Crystal, Space group, System, Method, Remark, Result
Si(Hf) substitutional point defect at the 180° domain wall with (010) wall plane in FE orthorhombic Pca2_1 HfO2, -, "with the tetragonal pattern kept and the polar layers in register, at -1% biaxial strain across the polar axis, charge 0, defect at (0, 0, 0) of the non-polar parent's cell, one defect per 53 Å² of wall", LDA on r2SCAN+rVV10 geometries, not checked against measurements, absolute domain-to-domain energy difference of the defect 0.000 eV
"In,Nb-codoped polar orthorhombic ZrO2 (Pca2₁) with 6.25% In and 6.25% Nb on the cation sites", -, "fully relaxed, one Zr28In2Nb2O64 special quasirandom structure (SQS), single-domain, x_1 along the long axis and x_3 along P, with P referenced to fluorite", r2SCAN meta-GGA, not checked against measurements, "piezoelectric modulus d33 -1.9 pm/V; piezoelectric modulus d31 -6.2 pm/V; piezoelectric modulus d32 -2.6 pm/V; piezoelectric modulus d15 -4.6 pm/V; piezoelectric modulus d24 9.0 pm/V; clamped-film piezoelectric coefficient d33,f along c -4.29 pm/V"
clean Rh(111) surface, -, "reaction BuSH → C4H9S* + H* (by C-H scission; BuSH = butanethiol), 0.99 nm² surface unit cell, gas-phase pressure of 10 Pa", transition-state theory on rev-vdW-DF2//r2SCAN+rVV10, this method missed its lab check on sticking probabilities; a lower path may exist; its electronic state is in doubt; r2SCAN+rVV10's magnetism here may be an artefact; with estimated vibrations, "log k (base 10, k in s⁻¹) for the surface reaction from the adsorbed state at 250 °C 7.3"
am-InGaZnO4, -, "Zn atom (bonded to 4 O; to 5 O without the defect; 2.56 Å from the defect) at an O vacancy holding one H (charge -1; as H on metal; the missing O was bonded to 1 In and 3 Zn; nearest metals Zn at 1.7 Å, Zn at 1.9 Å, Zn at 2.6 Å, In at 3.1 Å and Ga at 3.3 Å)", r2SCAN meta-GGA, "such values missed their lab check; a learned potential made the glass; metals trap two of the electrons, and in HSE06 such forms are almost never as stable as charge +1; the sign means little, as η is near 1", ⁶⁷Zn NMR quadrupolar coupling parameter C_Q -23.6 MHz; quadrupolar asymmetry parameter ηQ 0.91
cubic ordered Si0.5Ge0.5, F-43m, "silicon recoil atom, primary knock-on atom with 4 bonds to Ge, initial kinetic energy 11.9 eV, directed along [0.27 -0.77 1], 48° from head-on with a bonded neighbor, aimed 1.0 Å wide of the Si atom 3.8 Å ahead, one 144-atom simulation at 0 K", RPBE on r2SCAN geometries, not checked against measurements, trajectory's peak potential energy above that of the defect-free crystal 8.53 eV
gaseous Hf(OEt)3, -, name: triethoxohafnium, binary-encounter-Bethe (BEB) theory on Hartree-Fock orbitals with an ωB97M-V threshold, not checked against measurements; Hartree-Fock's electronic state may differ from DFT's, peak electron-impact total ionization cross section (TICS) 24.8 Å²; E(σ_max) for electron-impact ionization 80 eV
surface decomposition of C2H6* to C2H5* + H* on the Si termination of TiSi2(111) in the C54 phase, -, -, optB88-vdW//rev-vdW-DF2, the same calculation in rev-vdW-DF2 missed its lab check, "activation barrier relative to the adsorbed reactant 1.47 eV; Ea,app (from the gas-phase reactant) 1.19 eV"
"indium- and gadolinium-codoped wurtzite AlN, with 16.7% and 16.7% of cation sites occupied, respectively", -, "stress-free, Al32In8Gd8N48 SQS supercell, one configuration", DFT-LDA, the same calculation in r2SCAN+rVV10 missed its lab check, kt² 8.1 %
Mo at the (11-22)[1-100] symmetric tilt grain boundary in hcp Ru, -, "substituting for Ru, 1.06 solute atoms per nm²", r2SCAN + Landauer transport, this method missed its lab check on pure metals' clean boundaries; may not be converged, additional specific resistance due to the solute 0.032 fΩ m²; resistance–area product (RA) 0.424 fΩ m²; mean electron reflectance 41.6 %; specific Landauer conductance (per unit area) 0.9814 ×10¹⁵ S/m²
elementary step cyclo[C(CH2CH3)CH2CH2CHCHCH]* → cyclo[C(CH2CH3)CH2CHCHCHCH]* + H* on the Mo(321) surface, -, -, RPBE//rev-vdW-DF2, not checked against measurements, "energy change of the surface reaction, each species adsorbed on its own -0.54 eV"
"aqueous Si–O scission in a Si(OH)F2-OSiH3 cluster used to model SiO2 (H2O as the attacking species, H2PO4⁻ as the assisting anion)", -, "explicit solvation by 3 further H2O, 1 mol dm⁻³ etchant, by an associative mechanism", ωB97M-V/SMD//B3LYP-D4, this method missed its lab check, "free energy of activation ΔG_act (25 °C, max. rise from reactants or any prior minimum) 35.7 kJ/mol; log10 of the per-bond transition state theory rate in s⁻¹ at 25 °C in 1 M etchant 6.5; log10 of the bimolecular Eyring rate constant per bond (L mol⁻¹ s⁻¹, 25 °C, dilute limit) 6.5"
bare (100)-oriented TiN surface, -, "ordered monolayer of the carboxylic acid C5H10O2 (R-COOH → RCOO* + ½ H2, R = butyl), grafting density 3.2 molecules/nm², 2 per simulation cell", optB88-vdW on rev-vdW-DF2 geometries, not checked against measurements, "ΔE_rxn per molecule (vs uncoated surface + gas, negative if favourable) -2.86 eV"
"Ir growth on Ir(111) by thermal ALD, half-cycle A: IrCl(CO)3, half-cycle B: Zn(C2H5)2", -, "doses: 10 Pa for 2 s then 100 Pa for 10 s, with 5 s purges", a mean-field microkinetic model on r2SCAN+rVV10//rev-vdW-DF2 (worse than guessing on published processes), "this model missed its lab check; the model has no sink for the precursor's carbon, so any that stays limits growth; no growth of Ir, with solid C favoured; that may be false, as this functional puts deposition too far uphill; the co-reactant alone keeps depositing its own metal", net Ir loading per cycle at T = 100 °C 0.0056 atoms/nm²
substitutional P at the Si site 2.6 Å below the Si/Ti-terminated Ti5Si3(0001) surface, -, -, BEEF-vdW on rescaled rev-vdW-DF2 geometries, the same calculation in rev-vdW-DF2 missed its lab check on pure metals, "P-on-Si defect formation energy E_f (chemical potentials: gas-phase PH3 − 3/2 H2 for P, elemental solid for Si) -1.11 eV; impurity segregation energy, E(this site) − E(same site type 5.1 Å deep) 0.01 eV"
Si4O5N2 on Si(001), -, "Si dangling bond (backed by three Si, a model of the Pb1 centre) with added NH2 near the interface, 1.1 Å into the Si from interface 2", r2SCAN meta-GGA, one site in one model; this method missed its lab check, "N–H separation at charge state 0 1.005 Å; ν̃_harm(N-H), charge state 0 3633 cm⁻¹; anharmonic N–H stretching frequency, charge state 0 3490 cm⁻¹; harmonic N–D stretching frequency, charge state 0 2654 cm⁻¹; anharmonically corrected N-D stretch wavenumber for charge state 0 2577 cm⁻¹"
interstitial fluorine just below the Al/Sc-terminated (111) surface of Al3Sc, -, "F coverage 4.6 atoms/nm² (4 per cell), most weakly bound atom at its most stable site 2.15–4.3 Å below the surface, the rest staying adsorbed", rev-vdW-DF2, this method missed its lab check on pure metals, energy referenced to fluorine adsorbed on the surface 2.24 eV